| formula | case | method | remark | result |
|---|---|---|---|---|
| amorphous Si3N4 surface bearing 4.3 F nm⁻² and 4.3 NH nm⁻² | C atom (bonded to H and 2 C; one of 5 alike) of intact adsorbed aniline, coverage 0.86 per nm² | r²SCAN+rVV10 | one small patch, and a learned potential made the glass; the surface is metastable, as it has a lower form | r(C-H) 1.08 angstrom; bond length d(C-C) 1.39 angstrom; height h above the top non-H atom of the adsorbate-free slab 0.2 angstrom |
| dried a-SiO2 slab with a free OH coverage of 1.4 nm⁻² and strained Si exposed at the surface | C atom (bonded to 2 H, O and C; one of 4 alike) of intact adsorbed Si(OEt)4, coverage 0.69 per nm² | r²SCAN+rVV10 | one small patch, and a learned potential made the glass; the surface is metastable, as it has a lower form; at best metastable, as a reacted form is lower | r(C-H) 1.09 angstrom; r(C-O) 1.46 angstrom; bond length d(C-C) 1.51 angstrom; height h above the top non-H atom of the adsorbate-free slab -0.7 angstrom |
| bare Al(111) surface | C atom (in C11H10Co2O5; bonded to H, C and 2 Co) of the adsorbed product of the step CCTBA → CO* + C11H10Co2O5* (CCTBA dissociates at its Co-C bond), coverage 0.91 per nm² | r²SCAN+rVV10 | the product may have lower forms | r(C-H) 1.08 angstrom; bond length d(C-C) 1.33 angstrom; minimum C–Co bond length 1.93 angstrom; largest bonded C–Co distance 1.99 angstrom; height h above the top non-H atom of the adsorbate-free slab 4.3 angstrom |
| bare Mo(110) surface | C atom (bonded to H and 2 C, and to Mo of the surface; C-C 1.48 to 1.50 Å, C-surface Mo 2.15 Å) of intact adsorbed Mo(C6H6)2, coverage 0.89 per nm² | r²SCAN+rVV10 | partly dissociated, with a bond stretched by over 18% | r(C-H) 1.09 angstrom; height h above the top non-H atom of the adsorbate-free slab 2.2 angstrom |
| fluorinated anatase TiO2(101), with 5.2 terminal F and 5.2 bridging F per nm² | C atom (bonded to 3 H and C; C-C 1.48 Å) of intact adsorbed acetylacetone (enol), coverage 0.86 per nm² | r²SCAN+rVV10 | a bond of the surface opens | r(C-H) 1.09 angstrom; height h above the top non-H atom of the adsorbate-free slab 2.0 angstrom |
| unpassivated diamond (100) 2×1 with symmetric dimers | surface C atom (bonded to H and 3 C; 0.1 Å above the adsorbate-free surface's top heavy atom) beside reacted acetic acid (split into C2H3O2 (on C) and H (on C)), coverage 0.99 per nm² | r²SCAN+rVV10 | other products may be lower | r(C-H) 1.09 angstrom; shortest C–C bond length 1.51 angstrom; max. C-C bond distance 1.60 angstrom |
| hydroxyl-covered hexagonal La2O3(0001) bearing 10.0 OH groups per square nanometer | C atom (bonded to H and 2 O, and to O of the surface) of intact adsorbed HCOOH, coverage 0.83 per nm² | r²SCAN+rVV10 | one of several forms of this termination; the surface is metastable, as it has a lower form; at best metastable, as a reacted form is lower; a bond of the surface opens | r(C-H) 1.10 angstrom; minimum C–O bond length 1.29 angstrom; largest bonded C–O distance 1.45 angstrom; interatomic distance of the C-O bond (adsorbate to substrate) 1.51 angstrom; height h above the top non-H atom of the adsorbate-free slab 0.9 angstrom |
| clean (10-10) surface of wurtzite ZnO | C atom (in C9H17N2Zr; bonded to H, 2 C and Zr; one of 5 alike) of the adsorbed product of the step ZrCp(NMe2)3 → Zr(C5H5)(NMe2)2* + NMe2*, coverage 0.75 per nm² | r²SCAN+rVV10 | the product may have lower forms | r(C-H) 1.08 angstrom; bond length d(C-C) 1.41 angstrom; r(C-Zr) 2.55 angstrom; height h above the top non-H atom of the adsorbate-free slab 3.0 angstrom |